Compound; System; Theory; Remark; Surface excess stress per side of the slab, parallel to the 5.08 Å cell axis (negative if compressive) [N/m]; Excess stress per surface transverse to the 5.08 Å cell edge (positive values tensile) [N/m]; Absolute in-plane excess shear stress per surface parallel to the 5.08 Å cell edge [N/m]
polar o-phase (Pca21) ZrO₂ (010) film with 2 layers of metal ions and vacuum on both sides; without surface passivation, polar axis along [001]; r2SCAN+rVV10; "not checked against measurements; the film left that phase as it relaxed, and what it became depends on the search"; 0.83; 1.51; 4.64